DFT results

[r2SCAN+rVV10] bilayer of WSSe (Se-W-S from the bottom) on WSSe (S-W-Se from the bottom) sliding from AbA BcB to AbA CaC stacking, vertical pressure Pz = 1 GPa, site labels in bottom-up order, uppercase anions (remark: not checked against measurements): lattice constant (fixed at the lone layer's) = 3.237 Å, magnitude of the electrostatic potential step across a lone WSSe layer on this lattice = 0.716 V, change in the electrostatic potential step (vacuum above minus below) = 94.1 mV, switchable 2D polarization (half the magnitude of the change in the vertical dipole per area) = 0.416 pC/m, sliding barrier = 18.14 meV per unit cell, sliding barrier per area = 2.000 meV/Å²
[DFT-LDA] a bilayer of GaSe-type Ga2SSe (Se-Ga-Ga-S from the bottom) on PtSe2 sliding from AbC AccA to AbC BaaB stacking, sites lettered from the bottom, anions in capitals, strained to a common lattice (remark: not checked against measurements): lattice constant = 3.648 Å, change in the electrostatic potential step (vacuum above minus below) = -156.2 mV, switchable 2D polarization (half the magnitude of the change in the vertical dipole per area) = 0.692 pC/m, sliding barrier (out of AbC BaaB stacking) = 21.55 meV per unit cell, sliding barrier per area (out of AbC BaaB stacking) = 1.870 meV/Å², sliding barrier (out of AbC AccA stacking) = 17.87 meV per unit cell
[DFT-LDA] monolayer CuBiP2S6 in the CuInP2S6 structure, relaxed from a polar start, dipole pointing up (remark: not checked against measurements; another form is lower than the polar one): lattice constant = 6.134 Å, thickness between its outer atomic planes = 3.39 Å, out-of-plane 2D polarization (positive upward) = 2.37 pC/m, electrostatic potential step (vacuum above minus below) = 0.267 V
[DFT (PBEsol)] monolayer CuSbP2Se6 in the CuInP2S6 structure, relaxed from a polar start, dipole pointing up (remark: not checked against measurements; another form is lower than the polar one): lattice constant = 6.449 Å, thickness between its outer atomic planes = 3.49 Å, out-of-plane 2D polarization (positive upward) = 3.13 pC/m, electrostatic potential step (vacuum above minus below) = 0.354 V
[r2SCAN meta-GGA] an α-In2Se3-type monolayer of Al2Se2Te (Se-Al-Te-Al-Se from the bottom), relaxed from a polar start, fourfold metal below and sixfold above (remark: not checked against measurements; another form is lower than the polar one): lattice constant = 3.852 Å, thickness between its outer atomic planes = 6.54 Å, height of the middle anion above the metals' mean = 0.378 Å, out-of-plane 2D polarization (positive upward) = -15.12 pC/m, electrostatic potential step (vacuum above minus below) = -1.707 V
[optB86b-vdW] a parallel bilayer of GaSe sliding from AbbA BccB to AbbA CaaC stacking, at +2% biaxial strain, sites lettered from the bottom, anions in capitals (remark: not checked against measurements): lattice constant (fixed at the lone layer's with this strain) = 3.849 Å, change in the electrostatic potential step (vacuum above minus below) = 42.6 mV, switchable 2D polarization (half the magnitude of the change in the vertical dipole per area) = 0.188 pC/m, 2D elastic constant C11 of one layer = 63.7 N/m, 2D elastic constant C12 of one layer = 12.2 N/m